At the HSE06+D3 level, silver cyanide in #160 (ε_biax = +0.5% in the (11-20) plane) shows a calculated smallest direct gap of 5.252 eV, a hole mass (harmonic mean over directions) of 1.540 m_e, an energy relative to the unstrained cell of 0.487 meV/atom and a mean in-plane stress, positive in tension of 0.895 GPa.